Computed values

Q: What does DFT-PBEsol give for Au7 Cu1 in Fmmm, No. 69?
A: The B0 is 173 GPa.

Task: estimate the HSE12s result for Cs1 Na2 P1 in R3m, No. 160.
Answer: calculated band gap 0.56 eV

Q: What does DFT (r2SCAN) give for Fe1 Rh1 Zr2 in P4/mmm, No. 123?
A: The net spin moment is 0.21 Bohr magnetons per atom.

Task: estimate the B3PW91 result for C₁₀H₄Cl₂N₄Se₄ in P2₁/c, No. 14 (keeping the C₁₀H₄Cl₂N₄S₄ lattice).
Answer: calculated band gap 2.43 eV